Calculated properties

compound; system; functional; remark; result
gaseous Os(OH)3⁺; cation of: trihydroxoosmium; ωB97M-V//ωB97X-D3(BJ); -; lowest-energy spin multiplicity 3
gaseous Bi(SiH3)⁻; anion of: (silyl)bismuth; ωB97M-V//ωB97X-D3(BJ); -; lowest-energy spin multiplicity 2
gaseous TiCp(NH2)2⁺; cation of: diamido(cyclopentadienyl)titanium; ωB97M-V//ωB97X-D3(BJ); -; lowest-energy spin multiplicity 1
gaseous BBr2; -; ωB97M-V//ωB97X-D3(BJ); -; 2S+1 (ground state) 2
gaseous CoCl2(C2H4); name: dichloro(ethylene)cobalt; ωB97M-V//ωB97X-D3(BJ); -; lowest-energy spin multiplicity 4
gaseous Ag(O2CH); name: (formato)silver; ωB97M-V//ωB97X-D3(BJ); -; lowest-energy spin multiplicity 1
gaseous MnOBr2⁻; anion of: dibromooxomanganese; ωB97M-V//ωB97X-D3(BJ); spin-contaminated; lowest-energy spin multiplicity 5
gaseous ZrI2; -; ωB97M-V//PBE0-D3(BJ); a ground state's spin is unsure; spin multiplicity 2S+1 of the electronic ground state 3
gaseous Ir(OMe)⁺; cation of: methoxoiridium; ωB97M-V//ωB97X-D3(BJ); -; lowest-energy spin multiplicity 4
gaseous MoH2⁻; anion of: molybdenum dihydride; ωB97M-V//ωB97X-D3(BJ); -; lowest-energy spin multiplicity 6
gaseous WH2Cl3⁺; cation of: trichlorodihydridotungsten; ωB97M-V//ωB97X-D3(BJ); -; lowest-energy spin multiplicity 1
gaseous AsH2⁻; anion of: arsenic dihydride; ωB97M-V//ωB97X-D3(BJ); -; lowest-energy spin multiplicity 1
gaseous ZrCp(NH2)2⁺; cation of: diamido(cyclopentadienyl)zirconium; ωB97M-V//ωB97X-D3(BJ); -; lowest-energy spin multiplicity 1
gaseous Ir(acac)(CO)2; acac: acetylacetonate; ωB97M-V//PBE0-D3(BJ); -; ground-state 2S+1 1
gaseous Ru(allyl)Br(CO)3; name: (allyl)bromotricarbonylruthenium; ωB97M-V//ωB97X-D3(BJ); -; lowest-energy spin multiplicity 1
gaseous RuO⁺; cation of: ruthenium monoxide; ωB97M-V//ωB97X-D3(BJ); a ground state's spin is unsure; lowest-energy spin multiplicity 2
gaseous MgF⁻; anion of: magnesium monofluoride; ωB97M-V//ωB97X-D3(BJ); -; lowest-energy spin multiplicity 1
gaseous InCl(NEtMe)⁺; rearranged, cation of: chloro(ethylmethylamido)indium; ωB97M-V//ωB97X-D3(BJ); the ion is at best metastable; lowest-energy spin multiplicity 1
gaseous AlH2(PH3)⁺; cation of: dihydrido(phosphine)aluminium; ωB97M-V//ωB97X-D3(BJ); -; lowest-energy spin multiplicity 1
gaseous Hf(CH3O)3(HCHO); -; ωB97M-V//ωB97X-D3(BJ); -; 2S+1 (ground state) 2
gaseous Cu(OtBu); -; ωB97M-V//PBE0-D3(BJ); -; spin multiplicity 2S+1 of the electronic ground state 1
gaseous W(CO)4(OH2)⁻; anion of: aquatetracarbonyltungsten; ωB97M-V//ωB97X-D3(BJ); -; lowest-energy spin multiplicity 2
gaseous NI2; -; ωB97M-V//PBE0-D3(BJ); -; spin multiplicity 2S+1 of the electronic ground state 2
gaseous Ru(Me-amd)2; Me-amd: N,N'-dimethylacetamidinato; ωB97M-V//PBE0-D3(BJ); -; spin multiplicity 2S+1 of the electronic ground state 3